* Ga2InMn2 in Cmmm: PBEsol+DMFT (remark: not the ground state) largest screened d-shell local moment in the paramagnetic phase 2.940 Bohr magnetons, largest instantaneous d-shell moment m_inst 3.228 Bohr magnetons
* Cd2LiNaI6 in Cm: r2SCAN+D3(BJ) average volume per atom 37.1 A^3/atom